At the HSE06 level, the (010) surface plane of Ti3MoCo2Si3 (Amm2, orthorhombic) (16.1 Å film) shows a density of states within about 0.2 eV of the Fermi level of 0.413 states/eV per atom.
According to vdW-DF-cx, the (11-20) surface plane of BaLa2Co (R3m, rhombohedral) (4.1 Å film) has a density of states within about 0.2 eV of the Fermi level of 0.915 states/eV per atom.
According to HSE06, BaCuGe3 (I4mm, tetragonal) has a density of states within about 0.2 eV of the Fermi level of 0.171 states/eV per atom.
At the optB86b-vdW level, the (11-20) surface plane of NbCu2 (P6/mmm, hexagonal) (4.2 Å film) shows a density of states within about 0.2 eV of the Fermi level of 1.236 states/eV per atom.